Simulation summary

| compound | space group | case | functional | remark | result |
|---|---|---|---|---|---|
| Ca4Cu | No. 221 | - | r²SCAN | - | density of states within about 0.2 eV of the Fermi energy 0.893 states/eV per atom; intraband plasma frequency ω_p (isotropic average) 3.752 eV; mean ρ_0 × λ over crystal directions 18.54 10⁻¹⁶ Ω m² |
| Nb2VS3 | No. 155 | - | TM | - | atomic volume 15 Å3/atom |
| YLiSTe | No. 166 | - | LDA | - | atomic volume 24 Å3/atom |
| ZrAuZn4 | No. 191 | - | PBEsol | - | basal-plane ρλ 14.53 10⁻¹⁶ Ω m²; ρλ along the c-axis 8.826 10⁻¹⁶ Ω m²; polycrystalline Poisson's ratio ν (Hill average) 0.319; longitudinal sound velocity v_l (polycrystalline) 4.425 km s⁻¹; transverse sound velocity v_t of the polycrystalline aggregate 2.282 km s⁻¹; Θ_D (elastic) 304.4 K |
| GaAl2As2Sb | No. 119 | +2.25% [100] uniaxial strain, lateral dimensions fixed | TASK | - | calculated energy band gap 1.6 eV |
| SiGe | No. 187 | - | PBEsol | - | longitudinal sound velocity v_l (polycrystalline) 6.298 km s⁻¹; transverse sound velocity v_t of the polycrystalline aggregate 3.778 km s⁻¹; Θ_D (elastic) 449.4 K |
| CeTeCl | No. 129 | - | PBEsol | - | atomic volume 26 Å3/atom |
| TiAlSb | No. 129 | - | PBEsol | without LO-TO splitting | maximum zone-center phonon frequency (no LO-TO splitting) 329 cm-1 |
| La3ScS | No. 221 | - | HSE06 | - | formation energy from the elements -0.8 eV per atom |
| Ti4C3O | No. 65 | - | r²SCAN+rVV10 | - | calculated energy band gap 0.0 eV |
| Au2CuSn | No. 6 | - | HSEsol | doubtful | mean carrier speed at the Fermi energy 9.858 10⁵ m/s |
| ZrHf2S2Se4 | No. 156 | - | PET-OMat-S+D3(BJ) (machine-learned potential) | - | elastic constant C44 16.29 GPa; polycrystalline Poisson's ratio ν (Hill average) 0.220 |
| Zr3Rh2PdAl3 | No. 189 | - | r²SCAN | - | density of states within about 0.2 eV of the Fermi energy 0.465 states/eV per atom |
| InAuAs2 | No. 10 | - | PET-OMat-S (machine-learned potential) | - | atomic volume 23 Å3/atom |
| Ta2Mn | No. 139 | - | HSE03+SOC | - | calculated energy band gap 0.0 eV |
| AlB5N6 | No. 156 | (0001) biaxial strain, ε = +2.25% | r²SCAN | - | calculated minimum vertical band gap 5.853 eV |
| In3Al2P3As2 | No. 44 | (001) biaxial strain, ε = +1% | PBEsol | - | lowest q = 0 optical phonon frequency ν_opt (minus sign if imaginary) 46.10 cm-1 |
| Te4Bi3AsSe2 | No. 8 | - | optPBE-vdW | doubtful: the gap is so narrow that the bands may be inverted | hole effective mass (harmonic mean over directions) 0.331 m₀ |
| BaAuZn2Ga | No. 44 | - | MACE-MPA-0 (machine-learned potential) | - | lowest q = 0 optical phonon frequency ν_opt (minus sign if imaginary) 21.50 cm-1 |
| LaCu2Ga3 | No. 191 | - | HSEsol | - | atomic volume 17 Å3/atom |
| MgGa2O4 | Cmcm | - | HSE06 | - | calculated minimum vertical band gap 4.866 eV |
| PbGe4C | No. 156 | in the unit cell of SnGe4C | PET-MAD-S 1.6 (machine-learned potential) | - | lowest q = 0 optical phonon frequency ν_opt (minus sign if imaginary) 18.63 cm-1 |
| Ta2SbAsO10 | No. 81 | - | PBEsol | doubtful: two programs disagree under PBEsol | ε_s 25 |
| Sr2N2F | No. 15 | - | HSE06 | - | calculated energy band gap 0.0 eV |